Q: What does harmonic transition-state theory on r²SCAN+rVV10//rev-vdW-DF2 give for the reaction Ir(cod)(Cp)* + O* → Ir(cyclo[CCHCHCHCH])(cod)* + OH* on Ir(111) (cod: 1,5-cyclooctadiene) (remark: the same calculation in rev-vdW-DF2 missed its lab check on barriers; a lower path, on which other bonds change too, may exist; only an estimate, as no saddle converged)?
A: The log10(k<sub>f</sub>/s⁻¹) at 200 °C, per site at unit coverages is 5.1, the log10(k<sub>f</sub>/s⁻¹) at 300 °C, per site at unit coverages is 6.5, the log10(k<sub>f</sub>/s⁻¹) at 400 °C, per site at unit coverages is 7.5 and the log10 of the reverse rate coefficient in s⁻¹ per surface site at 300 °C, for unit coverages of the reacting species is -17.2.

Q: What does harmonic transition-state theory on RPBE//rev-vdW-DF2 give for the decomposition of surface-bound CH<sub>3</sub>C(O)CC(CH<sub>3</sub>)O to surface-bound CH<sub>3</sub>C(O)CC(CH<sub>2</sub>)O and hydrogen adatom on Mo(110)?
A: The log10 k<sub>fwd</sub> (s⁻¹) at 200 °C is 4.6, the log10 k<sub>fwd</sub> (s⁻¹) at 300 °C is 6.0, the log10 k<sub>fwd</sub> (s⁻¹) at 400 °C is 6.9 and the log10 of the reverse rate coefficient in s⁻¹ per surface site at 300 °C, for unit coverages of the reacting species is 5.6.

Q: What does harmonic transition-state theory on optB88-vdW//rev-vdW-DF2 give for dissociation of adsorbed SiBr<sub>4</sub> into SiBr<sub>3</sub>* and Br* on Si-terminated t-WSi<sub>2</sub>(112) (tetragonal) (remark: the same calculation in rev-vdW-DF2 missed its lab check on barriers)?
A: The log10 k<sub>fwd</sub> (s⁻¹) at 200 °C is 10.1, the log10 k<sub>fwd</sub> (s⁻¹) at 300 °C is 10.7, the log10 k<sub>fwd</sub> (s⁻¹) at 400 °C is 11.1, the log10 of the reverse rate coefficient in s⁻¹ per surface site at 300 °C, for unit coverages of the reacting species is -4.5 and the log10 of the fraction of gas-phase collisions with the surface that lead to reaction at 300 °C is -0.7.

Task: estimate the harmonic transition-state theory on r²SCAN+rVV10//rev-vdW-DF2 result for cyclo[C(C(C)(CH<sub>3</sub>))CHCHC(CO)CHCH]* + O* → cyclo[C(C(C)(CH<sub>2</sub>))CHCHC(CO)CHCH]* + OH* on Ru(10-11) (remark: the same calculation in rev-vdW-DF2 missed its lab check on barriers).
Answer: log10(k<sub>f</sub>/s⁻¹) at 200 °C, per site at unit coverages 0.6, log10(k<sub>f</sub>/s⁻¹) at 300 °C, per site at unit coverages 2.8, log10(k<sub>f</sub>/s⁻¹) at 400 °C, per site at unit coverages 4.3 and log10 of the reverse rate coefficient in s⁻¹ per surface site at 300 °C, for unit coverages of the reacting species 3.7

Q: What does harmonic transition-state theory on r²SCAN+rVV10//rev-vdW-DF2 give for the reaction NbF5* + SiI3* → NbF4* + SiFI3* on Si-terminated NbSi2(10-12) (remark: the same calculation in rev-vdW-DF2 missed its lab check on barriers; further bonds break past the saddle)?
A: The log10(k<sub>f</sub>/s⁻¹) at 200 °C, per site at unit coverages is 8.2, the log10(k<sub>f</sub>/s⁻¹) at 300 °C, per site at unit coverages is 8.8, the log10(k<sub>f</sub>/s⁻¹) at 400 °C, per site at unit coverages is 9.2 and the log10 of the reverse rate coefficient in s⁻¹ per surface site at 300 °C, for unit coverages of the reacting species is 10.3.

Task: estimate the harmonic transition-state theory on r²SCAN+rVV10//rev-vdW-DF2 result for the dissociation of SiI<sub>3</sub>OCH(CH<sub>2</sub>N(CH<sub>3</sub>)<sub>2</sub>)(CH<sub>3</sub>)* into dmap* and SiI<sub>3</sub>* on the Si-terminated NiSi<sub>2</sub>(111) surface (dmap: 1-dimethylamino-2-propoxide) (remark: the same calculation in rev-vdW-DF2 missed its lab check on barriers; only an estimate, as no saddle converged).
Answer: log10 k<sub>fwd</sub> (s⁻¹) at 200 °C 9.9, log10 k<sub>fwd</sub> (s⁻¹) at 300 °C 10.5, log10 k<sub>fwd</sub> (s⁻¹) at 400 °C 10.9, log10 of the reverse rate coefficient in s⁻¹ per surface site at 300 °C, for unit coverages of the reacting species 0.2 and log10 of the fraction of gas-phase collisions with the surface that lead to reaction at 300 °C 0.0

Q: What does harmonic transition-state theory on rev-vdW-DF2 give for the reaction CH3C(CH3)OH* → CH3C(CH3)O* + H* on Cu(111) (remark: this method missed its lab check on barriers)?
A: The log10 k<sub>fwd</sub> (s⁻¹) at 200 °C is 12.3, the log10 k<sub>fwd</sub> (s⁻¹) at 300 °C is 12.7, the log10 k<sub>fwd</sub> (s⁻¹) at 400 °C is 13.1 and the log10 of the reverse rate coefficient in s⁻¹ per surface site at 300 °C, for unit coverages of the reacting species is 5.6.

Q: What does harmonic transition-state theory on optB88-vdW//rev-vdW-DF2 give for bond scission in CH<sub>2</sub>CHC* to give CH<sub>2</sub>* and CHC* on the CoSi(100) slab terminated by Co and Si and precovered with silicon at 15.4 atoms/nm² (1.17 nm² cell) (remark: the same calculation in rev-vdW-DF2 missed its lab check on clean surfaces' barriers; the barrier may be too high, as the path starts above the reactants' lowest state)?
A: The log10 k<sub>fwd</sub> (s⁻¹) at 200 °C is -14.4, the log10 k<sub>fwd</sub> (s⁻¹) at 300 °C is -9.7 and the log10 k<sub>fwd</sub> (s⁻¹) at 400 °C is -6.4.

Task: estimate the harmonic transition-state theory on RPBE//rev-vdW-DF2 result for the reaction SiHCl* → SiH* + Cl* on Si-terminated CoSi2(111) (remark: the barrier may be too low, as DFT didn't follow the whole path).
Answer: log10 k<sub>fwd</sub> (s⁻¹) at 200 °C 3.3, log10 k<sub>fwd</sub> (s⁻¹) at 300 °C 5.0, log10 k<sub>fwd</sub> (s⁻¹) at 400 °C 6.1 and log10 of the reverse rate coefficient in s⁻¹ per surface site at 300 °C, for unit coverages of the reacting species 6.0

Task: estimate the harmonic transition-state theory on RPBE//rev-vdW-DF2 result for the reaction acac* + N2H4* → Hacac* + NH2NH* on Ni(111) (Hacac: acetylacetone (enol), acac: acetylacetonate).
Answer: log10(k<sub>f</sub>/s⁻¹) at 200 °C, per site at unit coverages 7.5, log10(k<sub>f</sub>/s⁻¹) at 300 °C, per site at unit coverages 8.4, log10(k<sub>f</sub>/s⁻¹) at 400 °C, per site at unit coverages 8.9 and log10 of the reverse rate coefficient in s⁻¹ per surface site at 300 °C, for unit coverages of the reacting species 7.6

Q: What does harmonic transition-state theory on rev-vdW-DF2 give for Rh(C<sub>2</sub>H<sub>5</sub>)F<sub>2</sub>* dissociation into RhF<sub>2</sub>* and C<sub>2</sub>H<sub>5</sub>* on the Al/Rh-terminated RhAl(110) surface (remark: this method missed its lab check on barriers)?
A: The log10 k<sub>fwd</sub> (s⁻¹) at 200 °C is 0.8, the log10 k<sub>fwd</sub> (s⁻¹) at 300 °C is 2.8, the log10 k<sub>fwd</sub> (s⁻¹) at 400 °C is 4.2 and the log10 of the reverse rate coefficient in s⁻¹ per surface site at 300 °C, for unit coverages of the reacting species is 6.3.

Task: estimate the harmonic transition-state theory on RPBE//rev-vdW-DF2 result for the reaction W((CH3)3CN)2* + O* → W(CH3C(CH2)(CH3)N)((CH3)3CN)* + OH* on W(110).
Answer: log10(k<sub>f</sub>/s⁻¹) at 200 °C, per site at unit coverages -11.1, log10(k<sub>f</sub>/s⁻¹) at 300 °C, per site at unit coverages -7.2 and log10(k<sub>f</sub>/s⁻¹) at 400 °C, per site at unit coverages -4.4

Q: What does harmonic transition-state theory on r²SCAN+rVV10//rev-vdW-DF2 give for the formation of cyclo[C(CH<sub>3</sub>)CH<sub>2</sub>CH<sub>2</sub>CHCH]* and H* from cyclo[C(CH<sub>3</sub>)CH<sub>2</sub>CH<sub>2</sub>CH<sub>2</sub>CH]* on the Sc/Si-terminated ScSi(010) slab (bulk axes c < a < b) (remark: the same calculation in rev-vdW-DF2 missed its lab check on barriers; the program warned about an electronic state)?
A: The log10 k<sub>fwd</sub> (s⁻¹) at 200 °C is 6.3, the log10 k<sub>fwd</sub> (s⁻¹) at 300 °C is 7.3, the log10 k<sub>fwd</sub> (s⁻¹) at 400 °C is 8.0, the log10 of the reverse rate coefficient in s⁻¹ per surface site at 300 °C, for unit coverages of the reacting species is 4.1 and the log10 of the fraction of gas-phase collisions with the surface that lead to reaction at 300 °C is -1.9.

Q: What does harmonic transition-state theory on optB88-vdW//rev-vdW-DF2 give for the reaction HCN* → CN* + H* on Si-terminated hexagonal MoSi2(10-11) (remark: the same calculation in rev-vdW-DF2 missed its lab check on barriers; the surface itself rearranges; no saddle, as the path falls straight to the products)?
A: The log10 k<sub>fwd</sub> (s⁻¹) at 200 °C is 1.9, the log10 k<sub>fwd</sub> (s⁻¹) at 300 °C is 4.2, the log10 k<sub>fwd</sub> (s⁻¹) at 400 °C is 5.8, the log10 of the reverse rate coefficient in s⁻¹ per surface site at 300 °C, for unit coverages of the reacting species is 5.1 and the log10 of the fraction of gas-phase collisions with the surface that lead to reaction at 300 °C is 0.0.

Task: estimate the harmonic transition-state theory on optB88-vdW//rev-vdW-DF2 result for the decomposition of surface-bound Ta(CH<sub>3</sub>)<sub>2</sub>Cl<sub>2</sub> to surface-bound Ta(CH<sub>3</sub>)Cl<sub>2</sub> and CH<sub>3</sub> on aluminum-terminated Al<sub>3</sub>Ta(110) (remark: the same calculation in rev-vdW-DF2 missed its lab check on barriers).
Answer: log10 k<sub>fwd</sub> (s⁻¹) at 200 °C 7.6, log10 k<sub>fwd</sub> (s⁻¹) at 300 °C 8.6, log10 k<sub>fwd</sub> (s⁻¹) at 400 °C 9.3 and log10 of the reverse rate coefficient in s⁻¹ per surface site at 300 °C, for unit coverages of the reacting species 7.8

Task: estimate the harmonic transition-state theory on optB88-vdW//rev-vdW-DF2 result for the reaction TiHI3* + H* → TiI3* + H2* on Al-terminated Al3Ti(110) (remark: the same calculation in rev-vdW-DF2 missed its lab check on barriers; the saddle is only one stage's, and another may be higher; DFT didn't follow the whole path).
Answer: log10(k<sub>f</sub>/s⁻¹) at 200 °C, per site at unit coverages 4.8, log10(k<sub>f</sub>/s⁻¹) at 300 °C, per site at unit coverages 6.6, log10(k<sub>f</sub>/s⁻¹) at 400 °C, per site at unit coverages 7.8 and log10 of the reverse rate coefficient in s⁻¹ per surface site at 300 °C, for unit coverages of the reacting species 6.8